Computed values

## gaseous BBr3(py), name: tribromo(pyridine)boron
binary-encounter-Bethe (BEB) theory on Hartree-Fock orbitals with an ωB97M-V threshold results
remark: not checked against measurements
maximum total electron ionization cross section σ$_{max}$: 25.1 Å²
electron energy at the ionization cross section maximum: 68 eV

## gaseous Hdmap, name: 1-dimethylamino-2-propanol
binary-encounter-Bethe (BEB) theory on Hartree-Fock orbitals with an ωB97M-V threshold results
maximum total electron ionization cross section σ$_{max}$: 16.7 Å²

## gaseous AlCl2(OEt), name: dichloro(ethoxo)aluminium
binary-encounter-Bethe (BEB) theory on Hartree-Fock orbitals with an ωB97M-V threshold results
remark: not checked against measurements
maximum total electron ionization cross section σ$_{max}$: 15.2 Å²
electron energy at the ionization cross section maximum: 75 eV

## gaseous NiCl2(PH3), name: dichloro(phosphine)nickel
binary-encounter-Bethe (BEB) theory on Hartree-Fock orbitals with an ωB97M-V threshold results
remark: not checked against measurements; its ionization threshold is unsure; Hartree-Fock's electronic state may differ from DFT's
maximum total electron ionization cross section σ$_{max}$: 13.3 Å²
electron energy at the ionization cross section maximum: 72 eV